First-principles data

crystal  symmetry  system  measured  method  result
MnGaGe  P4/nmm, tetragonal  (001) biaxial strain, ε = +1.2%  unstrained MnGaGe (Cu2Sb type, P4/nmm): ordered moment 1.66 μB (for Mn, M(I) site)  LDA+SOC  average DOS within approximately ±0.2 eV of the Fermi level 0.758 states/eV per atom; maximum atom-resolved spin moment 1.589 Bohr magnetons; maximum absolute local orbital moment 0.024 Bohr magnetons
HfMnCoPt  Pmmm, orthorhombic  using the VMnCoPt cell parameters  -  DFT-PBEsol  average DOS within approximately ±0.2 eV of the Fermi level 0.809 states/eV per atom; average Fermi velocity 3.995 10⁵ m/s; spin polarisation of the electronic states near the Fermi level -24.65 %; maximum atom-resolved spin moment 1.769 Bohr magnetons; orbital magnetic moment of the most magnetic element -0.001 Bohr magnetons
CuGeOS  P4/nmm, tetragonal  -  -  DFT (LDA)  average DOS within approximately ±0.2 eV of the Fermi level 0.346 states/eV per atom
WMo  Cmm2, orthorhombic  (001) biaxial strain, ε = +3%  -  DFT-PBEsol  average DOS within approximately ±0.2 eV of the Fermi level 0.567 states/eV per atom; strain energy per atom 38.21 meV per atom; average in-plane stress (tensile positive) 12.85 GPa